Computed values

compound; case; functional; remark; segregation energy E_seg referenced to the lowest-energy site in bulk NiSi (negative = favorable) [eV]
interstitial O at the asymmetric 104° grain boundary (2 -3 5)/(-1 0 -1) in MnP-type NiSi; site ranked 3 of 156 from the most stable by a learned potential, 0.79 solute atoms per nm²; r²SCAN; "not checked against measurements; the solute changed the boundary's structure; may depend on the cell's size"; -1.89